Computed values

bare W(110) versus amorphous Si3N4 with 4.3 NH2 and 4.3 NH per nm², initial uptake of tricarbonyl(cycloheptatriene)molybdenum after the inhibitor 3-hexyne (100 Pa; a layer with a one-molecule gap in each cell wherever it stays), precursor at 10 Pa
functional: transition-state theory on optB88-vdW//r2SCAN+rVV10 (no better than guessing on published processes)
remark: r2SCAN+rVV10 missed its lab check on sticking probabilities; first steps on ideal surfaces, not a film's selectivity; one patch of a glass that a learned potential made; the slab has a lower form; this approach missed its lab check on selectivity; uptake on W(110) is rough
log10[uptake rate on W(110) / uptake rate on Si3N4] at 150 °C: 8.1
log10[uptake rate on W(110) / uptake rate on Si3N4] at 250 °C: 5.9
log10[uptake rate on W(110) / uptake rate on Si3N4] at 350 °C: 4.5